Calculated properties

## ordered Hf₀.₂₅Zr₀.₇₅Se₂ [#164]
PET-OMat-S+D3(BJ) (machine-learned potential) results
bulk modulus: 41 GPa

## CoCu [#164]
MACE-MPA-0 (machine-learned potential) results
bulk modulus: 159 GPa

## NaNbSeS [#187]
DFT-LDA results
bulk modulus: 82 GPa

## PtS [P42/mmc]
PET-OMat-S (machine-learned potential) results
bulk modulus: 113 GPa